First-principles data

When a neutral Cl vacancy (site 2 of 2) in CaInCl3 (Cmcm) (30-atom cell) is calculated with rVV10, the total spin magnetic moment of the cell is 1 μB and the maximum spin magnetic moment on a single atom is 0.121 μB.
We ran DFT-LDA on P substituting for Sb in AgSbS2 (Pnma) (1 in 8) (remark: doubtful: it includes the strain energy of another functional's geometry) and found that its energy of substitution is 0.42 eV.
When the (100) surface plane of tetragonal Fr₂WOCl₅ (I4mm) (film thickness 10.7 Å) is calculated with GGA-PBEsol, the WF is 4.32 eV.
We ran vdW-DF3-opt2 on the (101) surface plane of tetragonal Y₅RhPd₄ (P4/mmm) (film thickness 13.5 Å) and found that its N(E) within ~0.2 eV of EF is 0.579 states/eV per atom.
When the (110) surface plane of cubic MnCu₂Ga (Fm3̄m) (film thickness 8.3 Å) is calculated with GGA-PBEsol, the mean nearest-neighbour (NN) spacing is 2.514 Å, the geometric slab thickness excluding atomic radii is 6.787 Å and the separation of the closest pair of atoms is 2.500 Å.
When an Ir atom occupying a Si lattice site (IrSi) in cubic CaSiO₃ perovskite (Pm3̄m) (1/7 substitution) is calculated with r²SCAN, the total spin magnetic moment of the cell is 1 μB and the maximum spin magnetic moment on a single atom is 0.483 μB.
We ran OFR2 on a Cd atom occupying a Cu lattice site (CdCu) in monoclinic RbCuTe₃ (C2/c) (1/6 substitution) and found that its N(E) within ~0.4 eV of EF is 0.373 states/eV per atom.
We ran HSE on the (110) surface plane of tetragonal BaSr₂Zn (P4/mmm) (film thickness 8.4 Å) (remark: doubtful: it includes the strain energy of another functional's geometry) and found that its specific surface energy is 0.35 J m-2.
When the (110) surface plane of tetragonal ZrTiPd (P4/mmm) (film thickness 9.0 Å) is calculated with r2SCAN+D3(BJ)-ATM, the N(E) within ~0.2 eV of EF is 1.076 states/eV per atom.
We ran GGA-PBEsol on a Na atom occupying a Mg lattice site (NaMg) (site 2 of 2) in monoclinic Mg₃ZnO₄ (C2/c) (1/12 substitution) (remark: doubtful: the moment doesn't fit the electron count, so bands are partly filled on this k-mesh) and found that its calculated largest energy gap near the Fermi level is 3.122 eV and its calculated occupied-unoccupied gap is 0.000 eV.
We ran GGA-PBEsol on triclinic Sn₃Si₄C₃ (P1) and found that its N(E) within ~0.4 eV of EF is 0.203 states/eV per atom.
When Ca3ZnAl3Sn2 (P31m) is calculated with HSE, the N(E) within ~0.4 eV of EF is 0.273 states/eV per atom.
We ran MS1 on tetragonal MgTiCu₄ (P4/mmm) and found that its N(E) within ~0.4 eV of EF is 0.463 states/eV per atom, its spin polarization near EF is 15.50 % and its maximum spin magnetic moment on a single atom is 0.435 μB.
When orthorhombic TaNb₅Ru₆ (Immm) is calculated with GGA-PBEsol, the lowest zone-center optical phonon frequency (negative if imaginary) is 53.52 cm-1.
When the (001) surface plane of tetragonal Sc₂Ti₂CBi₂ (I4/mmm) (film thickness 7.4 Å) is calculated with GGA-PBEsol, the specific surface energy is 0.58 J m-2.
When neutral As on the Sb site (AsSb) in rhombohedral InAl₃As₃Sb (R3m) (32 atoms per supercell) is calculated with r²SCAN, the mean radial shift ⟨Δr⟩ of the defect's first neighbours (negative if inward) is -0.130 Å and the maximum atomic displacement in the host lattice is 0.136 Å.
When the (100) surface of TaIrO4 (C2/m) (11.9 Å film) is calculated with r²SCAN, the electron affinity χ is 5.37 eV.
We ran MACE-MPA-0 (machine-learned potential) on cubic Mn₂FeGa (Fm3̄m) (remark: without LO-TO splitting) and found that its ω_max(Γ) is 236 cm-1.
We ran optB88-vdW on a Ru atom occupying a Ti lattice site (RuTi) in tetragonal Ti₂C (I4₁/amd) (1/16 substitution) and found that its N(E) within ~0.4 eV of EF is 0.692 states/eV per atom.
When tetragonal VPt₄ (I4/m) is calculated with rMS-RPBEl (remark: doubtful: it includes the strain energy of another functional's geometry), the heat of formation is -0.42 eV per atom.
We ran MACE-MPA-0 (machine-learned potential) on Ag5Cu3 (Pmm2) and found that its compression modulus is 93 GPa.
When a Ge atom occupying a Sb lattice site (GeSb) in a sheet of ScSbSe₃ (1/4 substitution) is calculated with HSE (remark: doubtful), the WF is 6.09 eV.
When a neutral Ga vacancy (next to 2 N) in Ga5NAs4 (Imm2) (30-atom cell) is calculated with GGA-PBEsol, the N(E) within ~0.4 eV of EF is 0.253 states/eV per atom.
We ran r²SCAN on Re substituting for Mn (site 1 of 2) in MgMn5O8 (I-4m2) (1 in 10) (remark: not the ground state; doubtful) and found that its total spin magnetic moment of the cell is 38 μB and its maximum spin magnetic moment on a single atom is 4.455 μB.